DFT results

Formula	Case	Theory	Remark	Number of s electrons gained within the atom's sphere on introducing the defect
amorphous In-Zn oxide (In:Zn = 1:3)	In atom (with a share of the trapped electrons; neighbours O at 2.10, 2.13, 2.26, 2.36 and 2.36 Å; nearest metal Zn at 3.00 Å; 2.18 Å from the defect) at an O vacancy (charge 0; the missing O was bonded to 2 In and 2 Zn; nearest metals Zn at 1.8 Å, In at 2.2 Å, In at 2.2 Å, Zn at 2.4 Å and Zn at 3.1 Å)	DFT-r2SCAN	a learned potential made the glass; it may ionize in a larger cell	0.05
non-crystalline In-Ga oxide of metal composition In:Ga = 2:1	Ga atom (with a share of the trapped electrons; neighbours O at 1.93, 1.93, 2.01 and 2.05 Å; nearest metal In at 2.86 Å; 1.86 Å from the defect) at an O vacancy (charge 0; the missing O was bonded to 1 In and 2 Ga; nearest metals In at 1.5 Å, Ga at 1.9 Å, In at 3.2 Å, Ga at 3.2 Å and Ga at 3.4 Å)	DFT-r2SCAN	a learned potential made the glass; includes a lasting rearrangement of the glass	0.06
non-crystalline In-Zn oxide of metal composition In:Zn = 1:5	Zn atom (with a share of the trapped electrons; neighbours O at 1.97, 1.99 and 2.07 Å; nearest metal Zn at 2.51 Å; 1.59 Å from the defect) at an O vacancy (charge 0; the missing O was bonded to 4 Zn; nearest metals Zn at 1.6 Å, Zn at 1.8 Å, Zn at 1.8 Å, Zn at 2.2 Å and Zn at 2.7 Å)	DFT-r2SCAN	a learned potential made the glass; it may ionize in a larger cell	0.05
amorphous In-Ga-Zn oxide (In:Ga:Zn = 4:1:1)	In atom (with a share of the trapped electrons; neighbours O at 2.05, 2.19, 2.28 and 2.47 Å; nearest metal In at 2.89 Å; 5.79 Å from the defect) at interstitial H (charge -1; as a hydroxyl; nearest metals In at 2.6 Å, In at 2.7 Å, In at 2.8 Å, Zn at 3.2 Å and In at 3.2 Å)	DFT-r2SCAN	a learned potential made the glass; it may ionize in a larger cell; metals trap two of the electrons, and in HSE06 such forms are almost never as stable as charge +1	0.16